Pt3Rh2Al [Cmmm] by PBEsol => density 15.89 g/cm3, average nearest-neighbor distance ⟨d_NN⟩ 2.662 angstrom, lattice parameter a 3.841 angstrom, cell length b 11.60 angstrom, c-axis lattice parameter 7.675 angstrom, average Rh-site bond length (12 nearest neighbors) 2.728 angstrom